Calculated properties

Q: What does r2SCAN ΔSCF on r2SCAN+rVV10 geometries give for a Si atom (in C8H11O2Si; bonded to 2 O and C, and to O of the surface) of the adsorbed product of the step O-H* + SiPh(OMe)3 → O-SiPh(OMe)2* + MeOH on hydroxylated α-cristobalite SiO2(101) (single silanols, 4.9 OH/nm²) (at a coverage of 0.61/nm²) (remark: its lab check passed, but had no case like this; the product may have lower forms)?
A: The Si 2p3/2 core-electron binding energy (CEBE) from the adsorbate-free substrate's vacuum level on a scale anchored to one measured line is 107.88 eV, the silicon 2p3/2 core-electron binding energy shift (ΔCEBE) from the same level in the substrate is -0.76 eV, the Si 2p3/2 core-level shift excluding final-state screening, relative to the same line of the substrate is -0.50 eV and the final-state contribution to the Si 2p3/2 core-level shift relative to the substrate peak is -0.26 eV.

Task: estimate the rev-vdW-DF2 result for the dissociation of adsorbed N2H4 into 2 adsorbed NH2 on Ir(111) with 7.8 preadsorbed NH per nm² (1.03 nm² surface supercell) (remark: not checked against measurements; the layer rearranges into a higher form than its reference, and a lower one may exist).
Answer: reaction energy with each species adsorbed separately -0.76 eV